Q: What does BEEF-vdW give for LaPtIn$_3$ (I4mm) (remark: without LO-TO splitting)?
A: The highest phonon wavenumber at q = 0 (without LO–TO splitting) is 177 cm-1.

Task: estimate the HSE06 hybrid DFT result for BaCuF$_4$ (P4/mbm).
Answer: theoretical band gap E$_g$ 5.24 eV

Task: estimate the r2SCAN meta-GGA result for LaYTe$_2$N$_6$ (Amm2).
Answer: theoretical band gap E$_g$ 0.00 eV

Q: What does HSE06 hybrid DFT give for SrAg$_5$ (F-43m)?
A: The lowest ω$_{opt}$(Γ) (< 0 if imaginary) is 48.12 cm-1.

Q: What does GAM give for SnSiGe2 (R3m) (-1.5% biaxial strain in the (0001) plane)?
A: The DOS within ~0.2 eV of E$_F$ is 0.049 states/eV per atom, the strain energy is 5.459 meV atom⁻¹ and the average in-plane stress (tensile positive) is -2.023 GPa.

Task: estimate the DFT (PBEsol) result for Ga2Al3P3Sb2 (Imm2).
Answer: enthalpy of formation -0.29 eV atom⁻¹

Task: estimate the HISS+SOC result for RbCsCaH$_4$ (I4mm).
Answer: theoretical band gap E$_g$ 4.66 eV

Task: estimate the DFT (PBEsol) result for LaNiGa$_3$ (I4mm).
Answer: lowest ω$_{opt}$(Γ) (< 0 if imaginary) 82.39 cm-1